When the 12 In atoms in amorphous oxide with a metal composition of In:Ga:Zn = 1:4:1 (defect-free, quenched sample 4) is calculated with DFT (r2SCAN) (remark: such values missed their lab check, which had only other elements; a learned potential made the glass), the absolute indium-115 quadrupolar coupling C_Q averaged over all indium atoms is 201 MHz, the ¹¹⁵In QCC C_Q (mean magnitude over the 3 atoms with an oxygen coordination number of 5) is 247 MHz and the ¹¹⁵In QCC C_Q (mean magnitude over the 9 atoms with an oxygen coordination number of 6) is 185 MHz.